Formula & Space group & System & Method & Remark & Result \\
\hline
AlFe4GaLa4 & C2, monoclinic & - & HSEsol & doubtful & volume 22.6 Å³/atom \\
Al4BiP3 & I-42m, tetragonal & in the unit cell of Ga4P3Bi & PBEsol & - & elastic constant C33 110.4 GPa; elastic constant C44 50.52 GPa; Poisson's ratio (Hill average) 0.286; longitudinal speed of sound in a polycrystal 5.835 km/s; transverse speed of sound in a polycrystal 3.193 km/s; elastic Debye temperature 375.7 K \\
Ca2RuIrO6 & C2/m & - & r²SCAN+rVV10 & doubtful: it includes the strain energy of another functional's geometry & formation energy -2.05 eV/atom \\
MoO12W3 & I4mm, tetragonal & - & HSE06 & - & calculated smallest direct gap 1.466 eV; median energy of the optical transitions 6.508 eV \\
CrIr3 & P6_3/mmc, hexagonal & uniaxially strained by +0.75% along [0001] & LDA & doubtful & volume 13.2 Å³/atom \\
C5RuSe5 & C2/c, monoclinic & - & r²SCAN+rVV10 & - & mean distance from the Ru site to its 5 nearest neighbours 1.922 Å \\
C6H8N2O2 & P21/c & - & r²SCAN+rVV10 & - & calculated smallest direct gap 2.470 eV \\
Ag2HgS2SiTe2 & C2, monoclinic & - & evGW0@r²SCAN & - & calculated smallest direct gap 1.203 eV \\